Zr2CoNiPd2Ge3 [Amm2] by r²SCAN (remark: doubtful: the cell and its end members may not have kept one structure) => energy of mixing from Zr2CoPd3Ge3 and Zr2CoNi3Ge3 in the Amm2 structure 12.87 meV/atom